First-principles data

Task: estimate the HSE06-D3(BJ)//r²SCAN+rVV10 with a CCSD(T) cluster correction result for the etch step (*O)SiF2(CH3) + HF(g) + NH3(g) → *OH + NH3(g) + SiF3(CH3)(g) (HF breaking the last Si-O back bond, with NH3 as the proton's relay) on α-cristobalite SiO2(101) with 4.9 single silanols per nm² (1.63 nm² cell) (remark: not checked against measurements; a proton is already shared or passed in the adsorbed state).
Answer: co-adsorption energy of both molecules before reaction (negative if bound) -1.51 eV